{"formula": "CsLiTeBr₄Cl₂", "sg": "C2", "xc": "hybrid DFT (HSE06)", "remark": "doubtful: it includes the strain energy of another functional's geometry", "mixing energy relative to CsLiTeCl₆ and CsLiTeBr₆ in the P312 structure [meV atom⁻¹]": -0.301}